Simulation summary

HSE gives Cd incorporated on the Zn sublattice (Cd_{Zn}) in CaO5TeZn (C2/c, no. 15) (1 in 4) an energy of substitution of 1.50 eV. r²SCAN+SOC predicts that Si incorporated on the Al sublattice (Si_{Al}) (site 2 of 3) in Al3Ga5Sb8 (Cm, no. 8) (1 in 6) (remark: doubtful: it includes the strain energy of another functional's geometry) has an energy of substitution of 1.59 eV. GGA-PBEsol gives In incorporated on the Ir sublattice (In_{Ir}) (4-fold site) in AgIr3La2Sb4 (P-4m2, no. 115) (1 in 12) (remark: doubtful) an energy of substitution of 0.03 eV. GGA-PBEsol gives In substituting for Se in CaSeO3 (P21/c) (1 in 8) an energy of substitution of 1.64 eV. r²SCAN predicts that Bi incorporated on the Po sublattice (Bi_{Po}) in MgO6PoSr2 (C2/m, no. 12) (1 in 4) has an energy of substitution of 1.34 eV. PET-MAD-S 1.6 (machine-learned potential) gives Cu incorporated on the Pt sublattice (Cu_{Pt}) (site 3 of 4) in In2MoPt9 (P4/mmm, no. 123) (1 in 18) an energy of substitution of 0.43 eV. LDA gives Sb incorporated on the Sn sublattice (Sb_{Sn}) (4-fold site) in AgPt2Sn4 (R-3m, no. 166) (1 in 16) (remark: doubtful: it includes the strain energy of another functional's geometry) an energy of substitution of 0.35 eV. HSE gives Zn incorporated on the Ge sublattice (Zn_{Ge}) in tetragonal molybdenum digermanide (1 in 18) (remark: doubtful: it includes the strain energy of another functional's geometry) an energy of substitution of 0.73 eV. r²SCAN+rVV10 predicts that S substituting for Cl (site 2 of 4) in GaAlCl4 (P21/c) (1 in 16) has an energy of substitution of 2.02 eV. r²SCAN gives Mn incorporated on the Ag sublattice (Mn_{Ag}) in AgBa2NRh (P4/mmm, no. 123) (1 in 6) an energy of substitution of 1.77 eV. SevenNet-l3i5 (machine-learned potential) gives Sr incorporated on the La sublattice (Sr_{La}) in Bi4CaLa3 (Pm-3m, no. 221) (1 in 12) an energy of substitution of 0.73 eV. PET-OMat-S (machine-learned potential) gives Nb incorporated on the Ta sublattice (Nb_{Ta}) (next to 2 Ir and 6 W) in IrTa4W3 (Pmmm, no. 47) (1 in 16) an energy of substitution of 0.21 eV. HSE predicts that Sn incorporated on the Sb sublattice (Sn_{Sb}) in Sb2Ti6V (P-62m, no. 189) (1 in 6) has an energy of substitution of 0.65 eV. r²SCAN gives Se incorporated on the O sublattice (Se_{O}) (site 3 of 6) in In2O6VZn (P1, no. 1) (1 in 18) an energy of substitution of 3.45 eV. HSE gives Ge incorporated on the Al sublattice (Ge_{Al}) in AlK3O3 (C2/m, no. 12) (1 in 4) an energy of substitution of 4.45 eV. r²SCAN+SOC predicts that Be substituting for B in In3BN4 (P-43m) (1 in 8) has an energy of substitution of 0.07 eV.